First-principles data

Calculations on RbCuTiN2 (P-4m2) with SCAN yield a directional harmonic mean hole mass ⟨1/mh*⟩⁻¹ of 1.476 m_0. With LDA, we obtain for cubic CaF2 ((111) in-plane biaxial strain of +1%, no out-of-plane cell relaxation) a directional harmonic mean hole mass ⟨1/mh*⟩⁻¹ of 1.832 m_0, an E(ε) − E(0) of 1.735 meV atom⁻¹ and a mean in-plane stress (negative in compression) of 2.166 GPa. Calculations on Cd2Zn3SeTe4 (R3m) (-0.8% uniaxial strain along [1-100]) with PBEsol yield a directional harmonic mean hole mass ⟨1/mh*⟩⁻¹ of 0.219 m_0, an E(ε) − E(0) of 0.368 meV atom⁻¹ and a uniaxial stress σ (positive in tension) of -0.429 GPa. Calculations on BiGaO3 (Pm-3m) with r2SCAN (remark: doubtful) yield a directional harmonic mean hole mass ⟨1/mh*⟩⁻¹ of 1.301 m_0. Calculations on ordered W0.75Mo0.25SSe (Pm) ([010] axis strained uniaxially by +0.75%) with PBE yield a directional harmonic mean hole mass ⟨1/mh*⟩⁻¹ of 0.764 m_0. Calculations on Rb2SnF6 (P-3) (+5.4% shear, axes [0001] and [1-100]) with PBE (remark: doubtful) yield a directional harmonic mean hole mass ⟨1/mh*⟩⁻¹ of 6.957 m_0. Calculations on SnC (R3m) ((0001) in-plane biaxial strain of +1.5%, no out-of-plane cell relaxation) with r2SCAN yield a directional harmonic mean hole mass ⟨1/mh*⟩⁻¹ of 0.154 m_0. With r2SCAN, we obtain for TaVMoO8 (Cm) (external pressure of 7.5 GPa) a directional harmonic mean hole mass ⟨1/mh*⟩⁻¹ of 2.071 m_0. With PBE, we obtain for BeZn5S5Te (P3m1) a directional harmonic mean hole mass ⟨1/mh*⟩⁻¹ of 0.378 m_0. Calculations on ordered Cd0.4Zn0.6S0.8Se0.2 (R3m) (same cell size and shape as Mg2Zn3S4Se) with PBE yield a directional harmonic mean hole mass ⟨1/mh*⟩⁻¹ of 0.386 m_0. Calculations on ordered Ga0.5Al0.5N (P3m1) with r2SCAN yield a directional harmonic mean hole mass ⟨1/mh*⟩⁻¹ of 0.689 m_0. With BLYP, we obtain for Ba2Bi2O5 (P21/c) (under biaxial strain of -2.4% in the (001) plane) (remark: doubtful) a directional harmonic mean hole mass ⟨1/mh*⟩⁻¹ of 1.406 m_0. Calculations on vacancy-ordered double perovskite Cs2TeCl6 (Fm-3m) (-0.5% uniaxial strain along [110]) with PBEsol (remark: doubtful) yield a directional harmonic mean hole mass ⟨1/mh*⟩⁻¹ of 2.072 m_0. With GLLB-SC, we obtain for ScInYGaN4 (P2/m) ([100] axis strained uniaxially by +0.8%) a directional harmonic mean hole mass ⟨1/mh*⟩⁻¹ of 0.556 m_0. Calculations on PbSnO2 (Cmc21) (external pressure of 1.5 GPa) with PBE+rVV10L (remark: doubtful) yield a directional harmonic mean hole mass ⟨1/mh*⟩⁻¹ of 1.732 m_0. Calculations on GaAl2N3 (P3m1) (-3% biaxial strain in the (0001) plane) with PBEsol yield a directional harmonic mean hole mass ⟨1/mh*⟩⁻¹ of 0.670 m_0. With PBE, we obtain for Si3GeN4SeO (P1) (+1.5% biaxial strain in the (100) plane) (remark: doubtful) a directional harmonic mean hole mass ⟨1/mh*⟩⁻¹ of 3.411 m_0. With r2SCAN, we obtain for ordered Hf0.25Zr0.75O2 (P2) (remark: doubtful) a directional harmonic mean hole mass ⟨1/mh*⟩⁻¹ of 2.639 m_0. With r2SCAN, we obtain for CdMnSe2 (Pm) (under biaxial strain of +1% in the (100) plane) (remark: doubtful) a directional harmonic mean hole mass ⟨1/mh*⟩⁻¹ of 0.424 m_0. Calculations on K3TeF (Pm-3m) (under biaxial strain of -2.4% in the (001) plane) with PBE+D3(BJ) yield a directional harmonic mean hole mass ⟨1/mh*⟩⁻¹ of 0.640 m_0, an E(ε) − E(0) of 6.058 meV atom⁻¹ and a mean in-plane stress (negative in compression) of -1.492 GPa. Calculations on ordered MoS0.25Se1.25Te0.5 (Pm) with revTPSS yield a directional harmonic mean hole mass ⟨1/mh*⟩⁻¹ of 1.113 m_0. Calculations on HfSi3O8 (C2) with r2SCAN+rVV10 (remark: doubtful) yield a directional harmonic mean hole mass ⟨1/mh*⟩⁻¹ of 2.250 m_0. With PBEsol, we obtain for Li2Sn2O5 (Ccc2) (+1.5% uniaxial strain along [010], other dimensions held) (remark: doubtful) a directional harmonic mean hole mass ⟨1/mh*⟩⁻¹ of 3.394 m_0. With r2SCAN, we obtain for MgZnW2O8 (P2) (+2% biaxial strain in the (001) plane) a directional harmonic mean hole mass ⟨1/mh*⟩⁻¹ of 2.512 m_0.